DFT results

compound & space group & theory & result \\
\hline
tetragonal Mn$_2$Co$_2$Ni$_2$InAl & P$\bar{4}$m2 & r²SCAN & site moments (Co) 1.35 μB; site moments (Ni) 0.55 μB; site moments (In) -0.06 μB; site moments (Al) -0.09 μB \\
ErNi2B2 & C2/c & r²SCAN & interband ε2 (3 eV) 11; interband ε2 (5 eV) 6.2 \\